Within r²SCAN+SOC, tin incorporated on the silicon sublattice (SnSi) in magnesium lanthanum rhodium silicide MgLaRhSi2 (I-4m2) (substitution level 1/10) is found to have a DOS near EF (about ±0.4 eV) of 0.471 states/eV per atom.

Cadmium incorporated on the gallium sublattice (CdGa) in magnesium platinum gallium oxide Mg2PtGaO6 (R3) (substitution level 1/4) was studied in HSEsol, where its DOS near EF (about ±0.4 eV) equals 0.283 states/eV per atom.

A neutral Sr vacancy in Sr2LaRh4Sb3 (P-4m2) (30-atom cell) was studied in DFT-r2SCAN, where its DOS near EF (about ±0.4 eV) equals 0.609 states/eV per atom.

Within DFT-r2SCAN, a neutral N interstitial in ZrTiCSe (P-6m2) (32-atom cell) is found to have a DOS near EF (about ±0.4 eV) of 0.304 states/eV per atom.

Within DFT-PBEsol, a neutral K interstitial in KLiHgF6 (P312) (27-atom cell) (remark: doubtful: the average over energy may be far from the value at the Fermi level itself, and can even change the other way) is found to have a DOS near EF (about ±0.4 eV) of 0.581 states/eV per atom.

Within HISS, a neutral vacant magnesium site (VMg) in Ca-Mg-Y compound CaMg6Y2 (P-31m) (54-atom host supercell) is found to have a DOS near EF (about ±0.4 eV) of 0.660 states/eV per atom.

Within DFT-PBEsol, Sc2Pd5Al (Pbam) is found to have a DOS near EF (about ±0.4 eV) of 0.536 states/eV per atom.

Within rVV10, the niobium titanium molybdenum sulfide NbTi2Mo2S10 (Cm) is found to have a DOS near EF (about ±0.4 eV) of 0.552 states/eV per atom.

the scandium nickel germanide Sc2Ni3Ge (P63/mmc) was studied in DFT-r2SCAN, where its DOS near EF (about ±0.4 eV) equals 0.571 states/eV per atom.

Within r²SCAN+SOC, antimony incorporated on the silicon sublattice (SbSi) in LaCu2GeSi (I4mm) (substitution level 1/5) is found to have a DOS near EF (about ±0.4 eV) of 0.240 states/eV per atom.

Within SOGGA11, a neutral O interstitial in PtNi5Al6 (Pmmm) (24-atom cell) is found to have a DOS near EF (about ±0.4 eV) of 0.383 states/eV per atom.

Within DFT-r2SCAN, Cd substituting for Al (next to 8 Al and 4 W) in Ti2WAgAl8 (P4mm) (1 in 16) (remark: doubtful: the cells may be in different spin or electronic states, so their differences needn't come from the stated change) is found to have a DOS near EF (about ±0.4 eV) of 0.516 states/eV per atom.

Rh substituting for Ir in IrCo3Ag3Cu (P-4m2) (1 in 4) was studied in DFT-PBEsol, where its DOS near EF (about ±0.4 eV) equals 1.052 states/eV per atom, its spin polarisation near the Fermi level equals -63.52 %, its total magnetization of the cell equals 24.01 μ_B and its maximum local spin moment equals 1.819 μ_B.

Within DFT-r2SCAN, the Ta-V-Fe compound Ta2VFe3 (R-3m) (remark: doubtful) is found to have a DOS near EF (about ±0.4 eV) of 0.813 states/eV per atom, a spin polarisation near the Fermi level of 16.41 % and a maximum local spin moment of 2.310 μ_B.

Within DFT-HSE06, a neutral vacant germanium site (VGe) (site 8 of 8) in tantalum niobium molybdenum germanide TaNb2MoGe8 (Pm) (24-atom host supercell) is found to have a DOS near EF (about ±0.4 eV) of 0.390 states/eV per atom.

Within r²SCAN+SOC, C substituting for B in Mg2TiIr5B2 (P4/mbm) (1 in 8) is found to have a DOS near EF (about ±0.4 eV) of 0.187 states/eV per atom.